Calculated properties

crystal & symmetry & system & method & remark & result \\
\hline
Fr$_{2}$ZrW$_{3}$O$_{12}$ & C2 & point defect Zr$_\text{W}$, site 4c at 0.25 0.73 0.98, in the growth that favours it most & r2SCAN with HSE06 band edges & - & E$_{form}$ at the VBM (q = -1) 4.90 eV; E$_{form}$ at the VBM (q = -2) 6.04 eV \\
CsBa2Ta3O10 & P4/mmm & Ba on Cs's site, in the growth that favours it most & r2SCAN with HSE06 band edges & further charges may be stable & E$_{form}$ at the VBM (q = 0) -0.08 eV \\